Calculated properties

Q: What does vdW-DF2 give for hexagonal NbAu2 (space group P6/mmm)?
A: The DOS near EF (about ±0.4 eV) is 0.400 states/eV per atom.

Q: What does DFT (r2SCAN) give for Sc on the Sn site (Sc_Sn) in rhombohedral Au5Sn (space group R32) (site fraction 1/4)?
A: The lattice parameter a is 5.108 Å, the cell parameter along the c axis is 14.55 Å, the avg. dopant–NN distance (12 neighbors) is 2.910 Å and the atomic volume change ΔΩ/Ω0 is -0.696 %.

Q: What does DFT (LDA) give for a neutral P interstitial in SbP (space group P-1) (36-atom cell, Sb-rich)?
A: The ΔEf is 0.85 eV.

Q: What does DFT (r2SCAN) give for Cd on the Ag site (Cd_Ag) in trigonal Pt2AuAg3 (space group P-3m1) (site fraction 1/18)?
A: The lattice parameter a is 5.666 Å, the cell parameter along the c axis is 7.103 Å, the avg. dopant–NN distance (12 neighbors) is 2.867 Å and the atomic volume change ΔΩ/Ω0 is 0.354 %.

Q: What does hybrid DFT (HSE06) give for the (110) surface of HfIrCoAl (space group F-43m) (4.3 Å film)?
A: The net magnetic moment μ is 0.19 μB per atom.

Task: estimate the DFT-PBEsol result for I substituting for S in PdBiS (space group P213) (1 in 8).
Answer: DOS near EF (about ±0.4 eV) 0.368 states/eV per atom

Q: What does DFT (LDA) give for a (11-20) slab of rhombohedral KLaS2 (space group R-3m) (4.2 Å thick layer)?
A: The E_vac − E_VBM is 4.95 eV.

Q: What does hybrid DFT (HSE06) give for Bi substituting for Cd in chalcopyrite CdGeAs2 (space group I-42d) (1 in 8)?
A: The calculated gap between the highest occupied and lowest unoccupied levels is 0.000 eV.

Task: estimate the DFT (r2SCAN) result for tetragonal Ti2Pt2Pd (space group P4/mbm).
Answer: lattice parameter a 7.319 Å and cell parameter along the c axis 2.985 Å

Q: What does DFT (r2SCAN) give for N on the O site (N_O) (site 3 of 3) in triclinic BaRu2O8 (space group P-1) (site fraction 1/24)?
A: The lattice parameter a is 5.337 Å, the unit cell dimension b is 6.065 Å, the cell parameter along the c axis is 6.756 Å, the mean nearest-neighbor distance dNN of the dopant site is 1.646 Å and the atomic volume change ΔΩ/Ω0 is 0.363 %.

Q: What does DFT-PBEsol give for orthorhombic In3AlP2Sb2 (space group Cmm2)?
A: The speed of sound (shear waves, polycrystal) is 2.306 km s⁻¹ and the θD from the mean sound velocity is 251.4 K.

Task: estimate the DFT-PBEsol result for Lu substituting for La in delafossite LaCuO2 (space group R-3m) (1 in 8).
Answer: lattice parameter a 3.774 Å, cell parameter along the c axis 16.78 Å, avg. dopant–NN distance (6 neighbors) 2.270 Å and atomic volume change ΔΩ/Ω0 -2.420 %

Q: What does HSE06+D3(BJ) give for a neutral As monovacancy (V_As) in trigonal AsP (space group P3m1) (arsenic-rich, 36 atoms/cell) (remark: doubtful: it includes the strain energy of another functional's geometry)?
A: The ΔEf is 2.85 eV.

Task: estimate the DFT-PBEsol result for monoclinic Ba2GeBi2 (space group C2/m).
Answer: formation energy -0.69 eV per atom

Q: What does DFT (r2SCAN) give for a neutral Fe monovacancy (V_Fe) (site 1 of 6) in orthorhombic MnFe14Zn (space group Cmmm) (32-atom simulation cell, with respect to the elemental phases) (remark: doubtful: the cell may not be fully relaxed)?
A: The ΔEf is 1.73 eV.

Task: estimate the PBEsol+DMFT result for Pt2Ni3Al5 (space group P4/mmm).
Answer: maximum dynamically screened moment of a d shell in the paramagnetic state 0.043 μB, largest instantaneous d-shell magnetic moment 0.929 μB and QP mass enhancement 1.090